According to r2SCAN+rVV10, PbCsCl₂F [Amm2] has a volume of 30.3 A^3/atom.
According to r2SCAN+D4, HTeO₂Cl [P2₁2₁2₁] has a volume of 15.9 A^3/atom.